First-principles data

HSE gives neutral Al on the Ag site in TiAgAl<sub>2</sub> [I-4m2] (36-atom cell) a density of states N(E) averaged over approximately E<sub>F</sub> ± 0.4 eV of 0.595 states/eV per atom.
r²SCAN predicts that a Bi-on-Se substitution in a sheet of NbWS<sub>3</sub>Se (1 in 6) has a density of states N(E) averaged over approximately E<sub>F</sub> ± 0.4 eV of 0.396 states/eV per atom.
optPBE-vdW gives Si3C2Sn [P3m1] a density of states N(E) averaged over approximately E<sub>F</sub> ± 0.4 eV of 0.125 states/eV per atom.
HSE predicts that a Sn-on-Sb substitution in YScSb<sub>2</sub> [R-3m] (1 in 14) has a density of states N(E) averaged over approximately E<sub>F</sub> ± 0.4 eV of 0.155 states/eV per atom.
r²SCAN+D3(BJ)+SOC predicts that TaNbZn2 [P4mm] has a density of states N(E) averaged over approximately E<sub>F</sub> ± 0.4 eV of 0.772 states/eV per atom and a ΔH<sub>mix</sub> relative to TaZn (P4/nmm) and NbZn (P4/nmm) of 0.418 meV per atom.
M06-SX gives ZrTiMoCu [F-43m] a density of states N(E) averaged over approximately E<sub>F</sub> ± 0.4 eV of 0.532 states/eV per atom.
HSE predicts that a neutral Ca vacancy in Ca<sub>2</sub>IrO<sub>4</sub> [Cmmm] (28-atom cell) has a density of states N(E) averaged over approximately E<sub>F</sub> ± 0.4 eV of 0.307 states/eV per atom.
HSE predicts that a Zr-on-Sc substitution (5-fold site) in Sc<sub>8</sub>Ru<sub>2</sub>Al [Cm] (1 in 24) has a density of states N(E) averaged over approximately E<sub>F</sub> ± 0.4 eV of 0.541 states/eV per atom.